Bi<sub>4</sub>La<sub>2</sub>Mg<sub>3</sub> (space group No. 164) by GGA-PBE → net magnetic moment 0.0 μB per atom
Cu3Au-type CdPt<sub>3</sub> by r²SCAN → net magnetic moment 0.0 μB per atom
Br<sub>6</sub>Cs<sub>2</sub>Sb (space group No. 166) by r²SCAN → net magnetic moment 0.0 μB per atom
TlAlI4 (space group P21) by GGA-PBE → net magnetic moment 0.0 μB per atom
FeLa<sub>2</sub>O<sub>6</sub>V (space group No. 14) by r²SCAN+U → net magnetic moment 0.0 μB per atom
MgMn<sub>3</sub>P<sub>3</sub>Sc<sub>2</sub> (space group No. 38) by r²SCAN → net magnetic moment 1.1 μB per atom
Fe2OCl4 (space group C2/m) by r²SCAN+U → net magnetic moment 0.0 μB per atom
I<sub>8</sub>InTl<sub>11</sub> (space group No. 75) by GGA-PBE → net magnetic moment 0.0 μB per atom
elemental tin (space group No. 178) by GGA-PBE → net magnetic moment 0.0 μB per atom
CrBeB (space group Pnma) by r²SCAN → net magnetic moment 0.0 μB per atom
CuPt-ordered InGaSb2 (space group R3m) by r²SCAN+rVV10 → net magnetic moment 0.0 μB per atom
Ca2GdO2(BO3) (space group C2/m) by r²SCAN → net magnetic moment 0.0 μB per atom
praseodymium orthoaluminate (space group No. 167) by r²SCAN (remark: 4f moments left out) → net magnetic moment 0.0 μB per atom
Cu3VTe2Se2 (space group Cmm2) by r²SCAN → net magnetic moment 0.0 μB per atom
gadolinium oxide bromide (space group No. 166) by r²SCAN+rVV10 → net magnetic moment 0.0 μB per atom
rock-salt cadmium(II) sulfide (space group No. 225) by r²SCAN → net magnetic moment 0.0 μB per atom
lutetium oxide iodide (space group No. 62) by r²SCAN+rVV10 → net magnetic moment 0.0 μB per atom
CuNaO<sub>4</sub>Pd<sub>2</sub> (space group No. 131) by r²SCAN → net magnetic moment 0.0 μB per atom
CoFe<sub>2</sub>Ga (space group No. 123) by r²SCAN → net magnetic moment 0.0 μB per atom [experiment: CoFe2Ga (L2_1, Fm-3m): saturation moment per atom 1.27 μB]
Gd<sub>2</sub>NiPt (space group No. 225) by r²SCAN → net magnetic moment 0.0 μB per atom
NaO<sub>4</sub>V<sub>2</sub> (space group No. 11) by r²SCAN → net magnetic moment 0.4 μB per atom
AlN<sub>4</sub>SbZn<sub>2</sub> (space group No. 82) by r²SCANh → net magnetic moment 0.0 μB per atom
AuCr<sub>2</sub>Pt (space group No. 47) by GGA-PBE → net magnetic moment 0.0 μB per atom
La3MnN5 (space group I4/mcm) by GGA-PBE → net magnetic moment 0.1 μB per atom
La<sub>4</sub>O<sub>4</sub>SSe (space group No. 15) by GGA-PBE → net magnetic moment 0.0 μB per atom
FeCrO2(OH)2 (space group P21) by r²SCAN+U → net magnetic moment 0.0 μB per atom
Be<sub>8</sub>Ni<sub>9</sub>Y<sub>2</sub> (space group No. 166) by r²SCAN → net magnetic moment 0.0 μB per atom
Ba<sub>2</sub>O<sub>6</sub>SrU (space group No. 14) by r²SCAN → net magnetic moment 0.0 μB per atom
B<sub>2</sub>CoTa<sub>2</sub> (space group No. 71) by GGA-PBE → net magnetic moment 0.0 μB per atom
Al<sub>2</sub>C<sub>3</sub>U<sub>4</sub> (space group No. 123) by GGA-PBE → net magnetic moment 0.0 μB per atom
KO<sub>2</sub>Y (space group No. 166) by r²SCAN → net magnetic moment 0.0 μB per atom
Cu<sub>2</sub>O<sub>4</sub>SrZn (space group No. 107) by HSE → net magnetic moment 0.0 μB per atom